| compound | symmetry | case | theory | result |
|---|---|---|---|---|
| YbZnSi | P6_3/mmc | - | r²SCAN | net moment 0.00 μB per atom |
| HgCdAsBr | P2/m | - | r²SCAN+rVV10 | volume 29.3 Å³ per atom |
| YbOs2Si2 | I4/mmm | - | r²SCAN | shear modulus 83 GPa; Young's modulus 213 GPa |
| CsRu2P2 | I4/mmm | - | r²SCAN+rVV10 | energy of formation -0.73 eV per atom |
| CoRu2Ga2Al | P4/mmm | - | r²SCAN | net moment 0.00 μB per atom |
| EuIr2P2 | P3221 | - | r²SCAN | largest atomic moment 6.75 μB; magnetisation 0.00 T; lead of parallel spins over the best other order -1 meV per magnetic atom |
| LaFe4Co8 | I4/mmm | - | r²SCAN | net moment 1.90 μB per atom |
| KMo2F6 | I-4m2 | - | r²SCAN+U | energy of formation -2.62 eV per atom |
| LaTiO3Cl | C2/m | - | r²SCANh | theoretical band gap 4.66 eV |
| FeNi3P2 | Pn-3m | - | r²SCAN | energy of formation -0.47 eV per atom |
| Cs2CoMn2S4 | I-42d | - | r²SCAN | density 3.98 g/cm³; energy above competing phases 15 meV/atom; cohesive energy 3.86 eV/atom |
| CdGaS2Cl | P3m1 | - | vdW-DF-cx | density 4.20 g/cm³ |
| RbTlMo2O8 | P-3 | - | HSE06 | theoretical band gap 4.62 eV |
| W7In | P4/mmm | non-spin-polarized | r²SCAN | shear modulus 126 GPa; Young's modulus 328 GPa |
| cesium trichlorocuprate(II) | Pbcn | - | r²SCAN | density 3.59 g/cm³; energy above competing phases -15 meV/atom; cohesive energy 3.10 eV/atom |
| strontium gallium tantalate | I4/m | - | r²SCAN | density 7.06 g/cm³; energy above competing phases -36 meV/atom; cohesive energy 6.17 eV/atom |